Calculated properties

1. InGaZnO4 in a low-density amorphous state at 5.24 g/cm³, Zn atom (bonded to 4 O; 3.40 Å from the defect) (the higher in coupling of 2 such) at interstitial H (charge -1; as a hydroxyl; nearest metals Zn at 2.4 Å, Zn at 2.4 Å, Ga at 2.7 Å, In at 3.0 Å and Zn at 3.4 Å): HSE06 on r2SCAN geometries (remark: such values missed their lab check; a learned potential made the glass; metals trap two of the electrons, and in HSE06 such forms are almost never as stable as charge +1; includes a lasting rearrangement of the glass) ⁶⁷Zn NQCC (C_Q) 22.3 MHz